Calculated properties

| Formula | Symmetry | Case | Method | DOS near E_F (about ±0.4 eV) [states/eV per atom] |
|---|---|---|---|---|
| Sc5CO5 | #12 | neutral interstitial Sc, cell size N_atoms = 33 | TM | 0.238 |